Computed values

reaction Mo(PhEt)2* + O* → Mo(cyclo[C(CHCH3)CHCHCHCHCH])(PhEt)* + OH* on Mo(110) precovered with 4.6 O per nm², 1.75 nm² cell, PhEt: ethylbenzene by harmonic transition-state theory on rev-vdW-DF2 (remark: this method missed its lab check on clean surfaces' barriers; may be too fast, as any rise to the separated fragments isn't counted) -> 200 °C forward rate constant per site at unit coverages, log10(k/s⁻¹) -2.6, 300 °C forward rate constant per site at unit coverages, log10(k/s⁻¹) 0.1, 400 °C forward rate constant per site at unit coverages, log10(k/s⁻¹) 2.0
gas-phase electron-impact dissociative ionization (CH2SiH3)2 + e⁻ → H⁺ + SiH3CH2CH2SiH2 + 2e⁻, parent molecule: 1,4-disilabutane by CCSD(T)//ωB97X-D3(BJ) (remark: not checked against measurements) -> thermochemical onset at 0 K 17.52 eV
S substituting for Si at the Σ3 (112)[1-10] symmetric tilt grain boundary in fluorite CoSi2, one solute atom per 1.04 nm² by RPBE (remark: not checked against measurements; the fracture surfaces are metastable) -> Rice-Wang strengthening energy per solute atom (positive = strengthening, negative = embrittling), solute in its most stable site on either fracture surface -1.80 eV
Ga-terminated GaAs(001)/HfO2 heterostructure, O atom (bonded to 2 Ga at 1.85 to 1.86 Å and 1 Hf at 2.12 Å; 0.1 Å into the GaAs from the interface) in a stack by r2SCAN ΔSCF on HSE06 geometries (remark: atoms' shifts narrowly missed their lab check; one small model of the interface; includes this model's interface dipole) -> ΔEB(O 1s) referenced to the average line position inside the a-HfO2 layer -0.16 eV
bare TiN(100), MoCl5 adsorbed on a full inhibitor layer of butanal (bound by butanal → C4H7O* + ½ H2; 5.6 per nm²), 1.78 nm² cell by r2SCAN+rVV10 (remark: the adsorbed precursor is ionized, so this holds only at about one per cell) -> closest Cl···H contact, Cl of the molecule to H of an inhibitor 2.61 Å, z(Mo, precursor) − z(top heavy atom, undisturbed layer) 0.4 Å, Bader net charge of the adsorbate -0.77 e
2N_S (adjacent sites, opposite S planes) in freestanding 1L 2H-WS2 by r2SCAN+rVV10 with spin–orbit coupling (remark: such values missed their lab check) -> ε(0/-1) − Ev 0.89 eV, Ec − ε(0/-1) 0.82 eV, position of the 0/-1 defect transition level relative to E_vac -4.83 eV, ε(-1/-2) − Ev 1.68 eV, Ec − ε(-1/-2) 0.03 eV, position of the -1/-2 defect transition level relative to E_vac -4.04 eV
amorphous In-Ga-Zn oxide (In:Ga:Zn = 4:2:3), In atom (bonded to 5 O; 3.96 Å from the defect) at an O vacancy (charge +2; the missing O was bonded to 1 In, 1 Ga and 1 Zn; nearest metals Zn at 2.1 Å, Ga at 2.4 Å, In at 2.5 Å, In at 3.0 Å and Zn at 3.0 Å) by HSE06 on r2SCAN geometries (remark: such values missed their lab check, which had only other elements; a learned potential made the glass) -> C_Q(¹¹⁵In) -241 MHz
otherwise clean Si0.25Ge0.75(001)-2×1, strained to the lattice of Si (−3.0%), reaction H* + H* → H2(g) (recombinative desorption) at the two atoms of one dimer (Si-H and Si-H), 2.36 nm² cell by RPBE//r2SCAN+rVV10 (remark: r2SCAN+rVV10 missed its lab check on barriers; one random arrangement of the alloy) -> activation barrier 2.27 eV, ΔE‡_rev (adsorbed products) 0.75 eV
sapphire (Al2O3), C replacing Al neighboring C replacing Al, +2 charge state, Ci symmetry by r²SCAN -> mean C–O bond length over 2 bonds for the other of the two C atoms in the defect 1.289 Å, average C–O bond length over 2 bonds to one of the two C atoms in the defect 1.289 Å, total spin magnetic moment 0 μ_B
adsorbed AlCl3 on β-Si3N4(10-10) with surface densities of 4.5 nm⁻² NH2 and 4.5 nm⁻² NH, intact molecule, surface coverage 0.76 nm^-2 by r2SCAN+rVV10 -> shortest bond from adsorbate Al to surface N 2.02 Å, shortest N-H···Cl hydrogen bond length, from surface H to acceptor Cl 2.40 Å, largest change in Al-Cl bond length on adsorption 0.198 Å
W_Si in RhSi(011) (MnP type, Si termination, depth 2.6 Å), b < a < c setting by rev-vdW-DF2 (remark: a whole plane shifted sideways, so it may depend on the slab's size) -> height of W relative to the top atomic plane of the clean surface -2.29 Å, off-centre displacement of the tungsten atom 0.27 Å, shortest W–Rh distance 2.38 Å, shortest W–Si distance 2.81 Å, AIM atomic charge q_W 1.09 e, Δr_max (host atoms) 0.46 Å
AlNi (Pm-3m, no. 221), F trapped at a vacancy of Al, F coordinated by 2 Al, one Ni displaced from its lattice site onto the Al sublattice, vacancy formation energy included, F from HF releasing H2, elemental Al reference by PBEsol on rescaled r2SCAN geometries (remark: not checked against measurements) -> E_sol (no ZPE) 3.21 eV, solution energy with zero-point vibrational energy (ZPVE) evaluated at the r2SCAN level 3.14 eV
gas-phase reaction Cr(CO)5(CNMe) → Cr(CO)4(CNMe) + CO, CNMe: methyl isocyanide by PBE0-D3(BJ) -> initial-state Cr-C bond length for the ligand that is lost 1.884 Å, Wiberg-Mayer bond order to the leaving group (total) 0.78, relaxed force constant of the breaking bond 246 N/m, q_Bader(LG), reactant (LG = leaving group) -0.22 e, vertical electronic dissociation energy (unrelaxed fragments) 199 kJ mol⁻¹
wurtzite Al0.75Sc0.25N with substitutional Be (2.08% of cations) and substitutional O (2.08% of anions), σ = 0, single SQS configuration, Al35Sc12BeN47O by r2SCAN+rVV10 (remark: not checked against measurements) -> a-axis length 3.220 Å, lattice constant c 4.983 Å
ordered Ge0.25Si0.75 (P-4m2, no. 115), interstitial Ni atom, ordered compound, μi set to the pure elements by HSE (remark: a lower state may be missing; a hybrid suits this metal reservoir poorly; not checked against measurements) -> defect formation energy at mid-gap 0.72 eV, ground-state defect charge for EF − EV = Eg/2 0.00 e, defect formation energy of the 0 charge state for EF at the valence band edge 0.72 eV
CoYGe2 (Cmcm, no. 63), at the r2SCAN equilibrium geometry, lattice constants ordered c < a < b by PBEsol + Boltzmann transport with a constant mean free path (remark: not checked against measurements) -> relative resistivity change in a transverse magnetic field (orbital effect, averaged over three axes, B times mean free path of 100 T nm) 1.6 %, relative resistivity change in a transverse magnetic field (orbital effect, averaged over three axes, B times mean free path of 1000 T nm) 39 %, longitudinal orbital magnetoresistance Δρ/ρ at Bℓ = 100 T nm, averaged over three axes 0.79 %, longitudinal orbital magnetoresistance Δρ/ρ at Bℓ = 1000 T nm, averaged over three axes 18 %
amorphous Ga-Zn oxide (Ga:Zn = 2:1), O atom (bonded to 2 Ga and 1 Zn; 3.90 Å from the defect) at an O vacancy holding one H (charge +1; as H on metal; the missing O was bonded to 3 Ga; nearest metals Ga at 1.8 Å, Ga at 2.0 Å, Ga at 2.3 Å, Ga at 3.3 Å and Zn at 3.4 Å) by r²SCAN (remark: not checked against measurements; a learned potential made the glass; without the cell's charged background, about 0.2 eV higher per unit of positive charge; with the core hole its sign may differ) -> initial-state O 1s binding energy relative to the average for oxygen in the defect-free film 0.18 eV, initial-state oxygen 1s core-electron binding energy minus that of the same atom without the defect 0.06 eV
free-standing ZrO2 slab (parent phase: monoclinic P21/c, orientation: (111), cation layers: 5), clean film held at +3% biaxial lattice strain by r2SCAN+rVV10 (remark: not checked against measurements) -> tension-positive in-plane stress of the strain-matched bulk in the direction of the 7.55 Å cell edge 9.82 GPa, bulk in-plane stress normal to the 7.55 Å cell axis at the film's strain (negative if compressive) 6.67 GPa, magnitude of the in-plane shear component of the bulk stress tensor at the same strain (x along the 7.55 Å cell vector) 0.98 GPa, σ_surf along the 7.55 Å cell vector (tension-positive convention) 3.03 N/m, tension-positive surface stress at right angles to the cell's 7.55 Å side 1.70 N/m, absolute in-plane shear surface stress parallel to the 7.55 Å cell edge 0.46 N/m
amorphous indium gallium zinc oxide with an atomic ratio of In:Ga:Zn = 1:2:1, O atom (neighbours Ga at 1.91 Å (which has 4 O), Ga at 1.94 Å (4 O), In at 2.27 Å (6 O), In at 2.32 Å (5 O); 3.5 Å from the defect) at an O vacancy (charge +1; the missing O was bonded to 1 In, 1 Ga and 1 Zn; nearest metals Ga at 1.9 Å, Zn at 2.0 Å, In at 2.6 Å, In at 3.1 Å and Ga at 3.4 Å) by r²SCAN (remark: a learned potential made the glass; this form is never the stable one in HSE06) -> s-projected atomic spin population (PAW sphere) 0.008 electrons, p component of the local spin magnetization in the PAW sphere 0.050 electrons
single Ar atom interacting with a perfect free-standing graphene monolayer by r2SCAN+rVV10 (remark: bonds of the sheet break open) -> zero-point vibrational energy (ZPVE) correction at the penetration transition state, referenced to the free gas 0.047 eV
reduced-density amorphous InGaZnO4 (ρ = 4.75 g cm⁻³), Ga atom (neighbours O at 1.84, 1.84 and 1.87 Å; H at 1.56 Å; nearest metal In at 2.99 Å; 1.56 Å from the defect) at interstitial H (charge -1; as H on metal; nearest metals Ga at 1.6 Å, Ga at 2.0 Å, Ga at 2.8 Å, Zn at 3.3 Å and In at 3.4 Å) by r2SCAN ΔSCF (remark: not checked against measurements; a learned potential made the glass; usually not the lowest form at this charge; without the cell's charged background, about 0.2 eV higher per unit of positive charge) -> XPS chemical shift ΔEb of the Ga 2p level relative to its mean in the defect-free film -0.32 eV
amorphous indium gallium zinc oxide with an atomic ratio of In:Ga:Zn = 3:1:2, In atom (bonded to 6 O; 2.74 Å from the defect) at an O vacancy holding two H (charge +2; as one H on metal and a hydroxyl; the missing O was bonded to 2 In, 1 Ga and 1 Zn; nearest metals In at 2.0 Å, In at 2.2 Å, Ga at 2.2 Å, Zn at 2.9 Å and Ga at 3.4 Å) by HSE06 on r2SCAN geometries (remark: such values missed their lab check, which had only other elements; a learned potential made the glass) -> C_Q(¹¹⁵In) 237 MHz
Ge(OH)3(OGe(OH)3) → P(O)(OH)2(OGe(OH)3) step in water (consuming H3PO4 and releasing Ge(OH)4), purely implicit solvation in pure water, undissociated molecules at 1 M by ωB97M-V/SMD//B3LYP-D4 (remark: checked against only a few measurements) -> ΔG of reaction (25 °C) -1.2 kJ mol⁻¹, electronic reaction energy ΔE -1.3 kJ mol⁻¹
gas-phase dissociation AlCl(NMe2)2 → AlCl(NMe2) + NMe2 by ωB97M-V//ωB97X-D3(BJ) (remark: not checked against measurements) -> energy required to break the bond at T = 0 K 3.98 eV
Ca3AuN (Pm-3m), r2SCAN structure by HSE -> average Fermi velocity 5.98 ×10⁵ m/s
a Si vacancy near the interface of SiO2 on Si0.75Ge0.25(001) strained to Si, 3.3 Å into the Si0.75Ge0.25 from interface 2, at a site bonded to 1 Ge + 3 Si by HSE (remark: one site in one model; this method missed its lab check) -> isotropic Si-29 hyperfine coupling constant of the atom with the largest spin density, charge state +1 -255.2 MHz
phase change Ir4F20 (solid) → Ir4F20 (gas), molecular solid, P21/c, 2 f.u. per primitive cell, assumed isostructural with the rhodium analogue by r2SCAN-D4//rev-vdW-DF2 (remark: the same calculation in rev-vdW-DF2 missed its lab check on differences between like compounds) -> electronic energy change on sublimation (no vibrational terms) 129.1 kJ mol⁻¹, Δ_subH at 298 K 124.2 kJ mol⁻¹, D4 term of the sublimation energy excluding zero-point and thermal effects 68.5 kJ mol⁻¹
wurtzite GaN (P63mc), interstitial O, in its lowest form at each charge by DD-r2SCAN (remark: not checked against measurements) -> minimum principal component of the elastic dipole tensor for q = 0 (positive = expansive) 7.5 eV, intermediate eigenvalue of the elastic dipole tensor in charge state 0 (positive for lattice expansion) 13.1 eV, P1 in the 0 charge state (elastic dipole principal values ordered P1 ≥ P2 ≥ P3, positive for dilatation of the crystal) 19.5 eV
α-quartz SiO2 (P3221), Pt on Si's site, in its lowest form at each charge by DD-r2SCAN (remark: a doubtful state; depends on the cell's size; not checked against measurements) -> d(ET − EV)/dp, 0/-1 level 78 meV/GPa, pressure coefficient of EC − ε(0/-1) 51 meV/GPa
Si dangling-bond defect of the N_2O≡Si type near the interface of Si4O5N2 on Si(001), 1.9 Å into the amorphous Si4O5N2 from interface 1, total charge 0, reaction: Si• + H2O → Si-OH + H by r2SCAN+rVV10 (remark: one path at one site in one model; an end point may not be fully relaxed; more than one step, with one saddle converged; not checked against measurements) -> ETS relative to neutral DB + H2O(g) -0.11 eV
Al2Cu (I4/mcm, no. 140), randomly placed Al atoms on Cu sites, 36% of Cu sites, equivalent to 11.9 per 100 total lattice sites by GGA-PBEsol -> density of states at the Fermi level 0.29 states/(eV atom)
c-In2O3, In vacancy neighboring Hf replacing In, charge -2, on the In site with 6 O at 2.18 Å and the In site with 6 O at 2.13 to 2.23 Å, atom: O with 3 In at 2.04 to 2.13 Å, 2.5 Å from the defect by HSE06 ΔSCF on r2SCAN geometries (remark: such values missed their lab check) -> O 1s BE shift vs. pristine crystal -1.54 eV